We ran DFT-PBEsol on ScMnCo2C in P4/mmm and found that its mean density of states in a window of roughly ±0.4 eV centred on E_F is 0.776 states/eV per atom, its spin polarization near the Fermi level is -44.98 %, its maximum local spin moment is 1.204 μ_B, its MAE (positive for easy axis) is -0.072 meV per atom, its magnetocrystalline anisotropy constant K (K > 0 for an easy axis) is -1.051 MJ/m³ and its orbital moment m_orb of the most strongly magnetic element is 0.038 μ_B.
When P_Sb in Ga₃As₂Sb in No. 115 (1 of 4 replaced) is calculated with DFT-HSE06, the theoretical largest eigenvalue gap in the neighborhood of the Fermi level is 0.992 eV and the theoretical electronic gap between occupied and empty levels is 0.992 eV.